{"compound": "MnCo7", "space_group": "P-6m2, hexagonal", "method": "r²SCAN", "remark": "doubtful", "orbital moment of the most magnetic element [μB]": 0.013}
{"compound": "Fe2NiB2", "space_group": "P4/mbm, tetragonal", "method": "r²SCAN", "remark": "doubtful", "orbital moment of the most magnetic element [μB]": 0.043}
{"compound": "dicobalt boride", "space_group": "I4/mcm, tetragonal", "system": "-1.2% (001) biaxial strain", "method": "r²SCAN", "remark": "doubtful", "orbital moment of the most magnetic element [μB]": 0.035, "energy relative to the unstrained cell [meV/atom]": 3.753, "mean in-plane stress, positive in tension [GPa]": -6.267}
{"compound": "Mn4N", "space_group": "Pm-3m", "system": "-1.5% biaxial strain in the (110) plane", "method": "r²SCAN", "remark": "doubtful", "orbital moment of the most magnetic element [μB]": 0.001, "energy relative to the unstrained cell [meV/atom]": 3.638, "mean in-plane stress, positive in tension [GPa]": -3.454}